When Hf-site Pd (PdHf) in monoclinic hafnium oxide (space group P2<sub>1</sub>/c) (charge -1, spin 1/2, about C1 symmetry, nucleus: O with 2 Hf at 1.99 to 2.06 Å and 1 Pd at 2.22 Å, 2.22 Å from the atom with the most spin) is calculated with DD-PBE0 on HSE06 geometries, the isotropic ¹⁷O hyperfine coupling a is -92.3 MHz, the axial ¹⁷O hyperfine coupling b (A∥ = a + 2b) is -20.9 MHz, the quadrupole coupling eQVzz/h of ¹⁷O is -3.00 MHz and the net spin on the atom (in its Voronoi cell) is 0.131 electrons.
We ran HSE06 on the O-Hf pair (O<sub>i</sub>–Hf<sub>Al</sub>) in α-alumina (charge +2, spin 1/2, about C1 symmetry, nucleus: O with 4 Al at 1.87 to 2.03 Å, 3.55 Å from the atom with the most spin) and found that its isotropic ¹⁷O hyperfine coupling a is -4.10 MHz, its axial ¹⁷O hyperfine coupling b (A∥ = a + 2b) is -2.98 MHz, its quadrupole coupling eQVzz/h of ¹⁷O is 2.29 MHz, its field-gradient asymmetry η is 0.72, its net spin on the atom (in its Voronoi cell) is 0.016 electrons and its net s spin on the atom (in its PAW sphere) is 0.001 electrons.
We ran HSE06 on the Ge-Cl pair (GeZr–ClO) in monoclinic zirconia (space group P2<sub>1</sub>/c) (charge 0, spin 1/2, on the O site with 3 Zr at a mean 2.09 Å, about C1 symmetry, nucleus: O with 1 Ge at 1.82 Å and 2 Zr at 2.06 to 2.17 Å, 1.82 Å from the atom with the most spin) (remark: this charge is never the stable one) and found that its isotropic ¹⁷O hyperfine coupling a is -33.0 MHz, its axial ¹⁷O hyperfine coupling b (A∥ = a + 2b) is -8.54 MHz, its quadrupole coupling eQVzz/h of ¹⁷O is -4.05 MHz, its field-gradient asymmetry η is 0.30, its net spin on the atom (in its Voronoi cell) is 0.050 electrons and its net s spin on the atom (in its PAW sphere) is 0.004 electrons.
When Ga-site Re (ReGa) in monoclinic gallium oxide (charge +2, spin 1, on the Ga site with 6 O at a mean 2.00 Å, about C1 symmetry, nucleus: O with 2 Ga at 1.87 to 2.01 Å and 1 Re at 1.98 Å, 1.98 Å from the atom with the most spin) is calculated with HSE06, the isotropic ¹⁷O hyperfine coupling a is -4.79 MHz, the axial ¹⁷O hyperfine coupling b (A∥ = a + 2b) is -6.27 MHz, the quadrupole coupling eQVzz/h of ¹⁷O is 5.07 MHz, the field-gradient asymmetry η is 0.44, the net spin on the atom (in its Voronoi cell) is 0.131 electrons and the net s spin on the atom (in its PAW sphere) is 0.002 electrons.
When Ti-site W (WTi) in antiferrodistortive strontium titanate (charge +1, spin 1/2, about C1 symmetry, nucleus: O with 1 W at 1.94 Å, 1 Ti at 2.03 Å and 2 Sr at 2.73 to 2.77 Å, 1.94 Å from the atom with the most spin) is calculated with r2SCAN on HSE06 geometries (remark: some of the distortion may be the host's own; in a test radical the isotropic part was over 25% off the all-electron value), the isotropic ¹⁷O hyperfine coupling a is -1.19 MHz and the axial ¹⁷O hyperfine coupling b (A∥ = a + 2b) is -3.27 MHz.
We ran PBEsol on HSE06 geometries on Ti on Mg's site next to a vacancy of Mg in MgO (space group Fm-3m) (charge +1, spin 1/2, about Cs symmetry, nucleus: O with 5 Mg at 2.01 to 2.05 Å, 3.05 Å from the atom with the most spin) (remark: HSE06, which gave the structure, may spread the hole too far) and found that its isotropic ¹⁷O hyperfine coupling a is -2.37 MHz, its axial ¹⁷O hyperfine coupling b (A∥ = a + 2b) is -10.3 MHz, its quadrupole coupling eQVzz/h of ¹⁷O is 0.96 MHz and its net spin on the atom (in its Voronoi cell) is 0.068 electrons.
When the S-B pair (SO–BSi) in low quartz (silica) (charge +2, spin 1/2, about C1 symmetry, nucleus: O with 2 Si at 1.60 to 1.65 Å, 2.97 Å from the atom with the most spin) is calculated with PBEsol on HSE06 geometries, the isotropic ¹⁷O hyperfine coupling a is -10.2 MHz, the axial ¹⁷O hyperfine coupling b (A∥ = a + 2b) is -2.52 MHz, the quadrupole coupling eQVzz/h of ¹⁷O is -5.30 MHz and the net spin on the atom (in its Voronoi cell) is 0.017 electrons.
We ran PBEsol on HSE06 geometries on the N-F pair (NO–FO) in ordered Hf<sub>0.5</sub>Zr<sub>0.5</sub>O<sub>2</sub> (space group Pc) (polar orthorhombic phase, Hf and Zr in alternate (001) planes, charge +1, spin 1/2, on the O site with 1 Hf and 2 Zr at a mean 2.11 Å and the O site with 2 Hf and 1 Zr at a mean 2.11 Å, about C1 symmetry, nucleus: O with 2 Hf at 2.14 to 2.23 Å and 2 Zr at 2.14 to 2.26 Å, 2.79 Å from the atom with the most spin) (remark: this charge is never the stable one) and found that its isotropic ¹⁷O hyperfine coupling a is -8.51 MHz, its axial ¹⁷O hyperfine coupling b (A∥ = a + 2b) is -4.72 MHz, its quadrupole coupling eQVzz/h of ¹⁷O is -1.56 MHz and its net spin on the atom (in its Voronoi cell) is 0.030 electrons.